DFT results

vacuum-separated HfO2 (001) slab containing 6 cation planes and constructed from the tetragonal structure (space group P42/nmc), indexing cell: 3.6 × 3.6 × 5.2 Å, adsorbate: O (as peroxide), coverage per face: 2 O per 25 Å² cell by r²SCAN+rVV10 (remark: not checked against measurements; only metastable; rough) -> singlet-to-triplet excitation energy 3.4 eV
free-standing ZrO2 slab (parent phase: monoclinic P21/c, orientation: (-111), cation layers: 5), surface excess of 1 O per 44 Å² on each side, as peroxo species by r²SCAN+rVV10 (remark: not checked against measurements; rough) -> singlet-to-triplet excitation energy 3.7 eV
freestanding (0001)-oriented film of wurtzite AlN (P63mc, 6 cation layers thick), (2×2) surface cell of 33 Å², Cl⁻ added to the positive face and H⁺ to the negative face, 4 of each by r²SCAN+rVV10 (remark: not checked against measurements; unsure, as the film's gap is nearly or fully closed in r2SCAN+rVV10; rough) -> singlet-to-triplet excitation energy 1.7 eV